First-principles data

The (11-20) surface of GaAlSb2 [P3m1] (11.0 Å film) was studied in DFT-PBE, where its ionization potential equals 4.83 eV. a HfGeTe₄(110) slab [Cmc2₁, orthorhombic] (d_slab = 11.5 Å) was studied in HSE06@PBE, where its ionization potential equals 5.06 eV. Measurements on GaS (P63/mmc) find a band gap of 2.5 eV. Within PBE+D3(BJ), β-gallium(II) sulfide [P6₃/mmc, hexagonal] is found to have a calculated largest energy gap near the Fermi level of 1.554 eV and a calculated energy gap between occupied and unoccupied states of 1.554 eV. As measured, ZrN (Fm-3m) has a work function of 3.9 eV. a rock-salt zirconium nitride(001) slab [Fm-3m, cubic] (d_slab = 18.2 Å) was studied in r²SCAN+SOC, where its work function Φ equals 2.11 eV. ordered In₀.₅Ga₁.₅O₃ [R3, rhombohedral] was studied in SevenNet-l3i5+D3(BJ) (machine-learned potential), where its volume equals 10.6 A^3/atom. A two-dimensional structure of CoIrCl₆ [C2, monoclinic] (thickness of 2 layers) was studied in rev-vdW-DF2, where its ionization potential equals 6.43 eV. Within DFT-PBE, the (11-20) surface of MoP [P-6m2] (6.5 Å film) is found to have a N(E) within ~0.2 eV of EF of 0.759 states/eV per atom. Within DFT-PBE, ScHf₃ [P6₃/mmc, hexagonal] is found to have a N(E) within ~0.2 eV of EF of 0.737 states/eV per atom.